formula	symmetry	system	theory	average distance between the defect Cl atom and 3 neighboring W atoms [Å]
2H-WSe2	P63/mmc	Cl on Se's site next to a vacancy of Se, 2H polytype, at the measured lattice, charge 0, C1 symmetry	hybrid DFT (HSE06)	2.413